According to DFT (PBEsol), U3ZrN4S2 (P-3m1) has a PBEsol E_g of the non-f bands at the Hubbard-I valence of 1.0 eV. According to DFT (PBEsol), Sm2Bi intermetallic (I4/mmm) has a PBEsol E_g of the non-f bands at the Hubbard-I valence of 0.0 eV. According to DFT (PBEsol), KYbSi2O6 (C2/c) has a PBEsol E_g of the non-f bands at the Hubbard-I valence of 5.0 eV. At the DFT (PBEsol) level, SmZnSn2 intermetallic (P4/nmm) shows a PBEsol E_g of the non-f bands at the Hubbard-I valence of 0.0 eV.